{"formula": "isolated neutral Ni–Pt atom pair", "case": "lowest electronic state found, relative to the separated-atom limit", "xc": "scalar-relativistic ωB97M-V", "remark": "not checked against measurements; lacks spin-orbit coupling, which matters here", "pair potential V(r) at r = 1.6 Å [eV]": 6.562, "pair potential V(r) at r = 1.8 Å [eV]": 0.415, "pair potential V(r) at r = 2 Å [eV]": -1.694}